First-principles data

With r²SCAN, we obtain for P_W at the (112)[1-10] symmetric tilt grain boundary in C11b WSi2 (substituting on the most open W site, one solute atom per 0.82 nm²) (remark: not checked against measurements; the solute relaxes over 1 Å off that site) an energy change on moving the solute from a substitutional site in bulk WSi2 to the segregation site of -2.57 eV.
With LAK on r²SCAN geometries, we obtain for an O atom (bonded to 4 Zn; 2.50 Å from the defect) at an O vacancy (charge +2; the missing O was bonded to 1 In and 3 Zn; nearest metals In at 2.1 Å, Zn at 2.3 Å, Zn at 2.5 Å, Zn at 2.8 Å and Ga at 3.4 Å) in amorphous phase of In-Ga-Zn-O with 1:1:2 cation stoichiometry (remark: such values missed their lab check; a learned potential made the glass) a ¹⁷O QCC (C_Q) of 1.78 MHz.
With PBE0-D3(BJ)//ωB97X-D3(BJ), we obtain for the gas-phase dissociative ionization e⁻ + SnMe3(tBu) → SnMe3⁺ + tBu + 2 e⁻ (remark: not checked against measurements) a thermodynamic threshold energy at 0 K of 8.71 eV.
Calculations on the formation of MoCl4* and HCl* from MoCl5* and H* on the (001) facet of β-Mo2N terminated by both molybdenum and nitrogen with rev-vdW-DF2 (remark: this method missed its lab check; only an estimate, as no saddle converged; further bonds break past the saddle) yield an energy barrier measured from the isolated adsorbed reactants of 1.72 eV.